First-principles data

gas-phase reaction SiMe3(NEtMe) → SiMe3(NHMe) + C2H4 / ωB97M(2)//PBE0-D3(BJ) (remark: not checked against measurements) / Δ‡H at 298 K (one step) 275.0 kJ/mol
wurtzite gallium nitride, silver-on-gallium substitution, ground-state configuration in each charge state / HSEsol (remark: not checked against measurements) / lowest principal value of the force dipole tensor at defect charge q = -1, Fermi level at the top of the valence band (positive when it dilates the crystal) 8.1 eV / elastic dipole tensor, middle principal component, q = -1, EF at VBM, positive if the defect expands the lattice 10.8 eV / maximum eigenvalue of the elastic dipole tensor Pij for q = -1 and EF = E_VBM (positive = expansive) 10.8 eV